Calculated properties

Formula & Case & Theory & Remark & Result \\
\hline
CdCl$_2$ & 2D sheet & PBE+U & without LO-TO splitting & maximum zone-center phonon frequency (no LO-TO splitting) 222 cm⁻¹ \\
MoSeTe & 2D sheet & PBE & - & electron affinity 3.9 eV \\